DFT results

When WPt5 (space group R32) is calculated with HSE06 hybrid DFT, the DOS near EF (about ±0.2 eV) is 0.607 states/eV per atom.

When Zn2Ga2Sn (space group P-3m1) is calculated with PET-OMat-S (machine-learned potential) (remark: without LO-TO splitting), the highest phonon wavenumber at q = 0 (without LO–TO splitting) is 146 1/cm.

We ran GGA-PBEsol on CdPb5Se6 (space group C2/m) and found that its lowest zone-center optical phonon frequency (negative if imaginary) is 38.46 1/cm.

When cassiterite (stannic oxide) ((100)-plane biaxial strain: -1%) is calculated with TM, the theoretical band gap Eg is 1.22 eV. Experimentally, SnO2 (P42/mnm) has a band gap of 3.5 eV (n-type electrode).

When Ru5Ni (space group P-6m2) (cell parameters taken from Ru5Pt) is calculated with r2SCAN meta-GGA, the DOS near EF (about ±0.2 eV) is 1.028 states/eV per atom, the free-carrier plasma energy averaged over all directions is 6.775 eV, the Drude ħω_p (ab-plane component) is 7.279 eV, the intraband plasma frequency ωp (E ∥ c) is 5.633 eV, the direction-averaged ρλ is 5.784 10⁻¹⁶ Ω m² and the product of resistivity and electron mean free path in the ab plane is 5.102 10⁻¹⁶ Ω m².

We ran r2SCAN meta-GGA on Sr4Zr3PbO12 (space group P-1) and found that its static dielectric constant κ is 30.1.

When Ge3SSe5 (space group P3m1) is calculated with TM, the DOS near EF (about ±0.2 eV) is 0.163 states/eV per atom.

When lanthanum indate (space group P63/mmc) (-2% strain applied along the [11-20] axis) is calculated with DFT-LDA, the strain energy per atom is 2.796 meV per atom and the uniaxial stress (+ tensile, − compressive) is -2.874 GPa.